DFT results

At the r²SCAN+rVV10 level, Mn$_{3}$CoSb$_{5}$ in C2/m shows an E$_{form}$ of -0.1 eV/atom.